crystal & system & theory & remark & Ga 2p core-level binding energy shift relative to the Ga average in the defect-free film [eV] \\
\hline
reduced-density amorphous InGaZnO$_{4}$ (ρ = 5.53 g cm⁻³) & Ga atom (neighbours O at 1.77, 1.86, 1.86 and 1.88 Å; nearest metal Ga at 3.02 Å), sample 7, generated by quenching, no defect introduced & r²SCAN ΔSCF & not checked against measurements; a learned potential made the glass & -0.18 \\